CHCHCHCHC on W(110)
functional: rev-vdW-DF2
nearest surface W distance from adsorbate C: 2.04 Å
nearest surface W distance from adsorbate H: 2.04 Å
longest intra-adsorbate C-C bond length: 1.44 Å
longest C-H bond length in the adsorbate: 1.16 Å